First-principles data

With r2SCAN, we obtain for Cr substituting for Ga at the Ga core of a 90° Shockley partial in GaAs (F-43m) (Burgers vector 1/6⟨112⟩, line along ⟨110⟩, glide plane (111), core structure: glide set, with the double-period reconstruction, one defect per 16.0 Å of line) a Cr nearest-neighbour distance at the dislocation core (q = +1) of 2.5 Å, a net atomic charge of Cr at the dislocation core from Löwdin population analysis, charge state +1 of 0.89 e, a local magnetic moment of Cr at the dislocation core, charge state +1 (Hirshfeld partitioning) of 3.69 μ_B, a distance r from the core center, most stable site, charge state +1 of 2.5 Å and an excess Voronoi volume, in the undecorated dislocation core, of the lowest-energy site for defect charge +1 of 3.8 %.

Calculations on Cr_i at the 30° Shockley partial in Si (Fd-3m) (Burgers vector 1/6⟨112⟩, line along ⟨110⟩, glide plane (111), core structure: glide set, with its core atoms paired along the line, one defect per 15.4 Å of line) with r2SCAN yield a shortest interatomic distance from Cr in the bulk crystal (charge state +1) of 2.47 Å, a net charge on the chromium atom from Löwdin population analysis, for the bulk defect with total charge +1 of 0.72 e and a m_Hirshfeld(Cr) in the bulk, q = +1 of 3.52 μ_B.